Computed values

formula	case	functional	remark	net number of unpaired spins (0.45 Å apart)	net number of unpaired spins (0.5 Å apart)	net number of unpaired spins (1.8 Å apart)
single gas-phase pair of neutral Re and Bi atoms	lowest electronic state found, spin-unrestricted	scalar-relativistic ωB97M-V	unlike r2SCAN's	2	0.00	2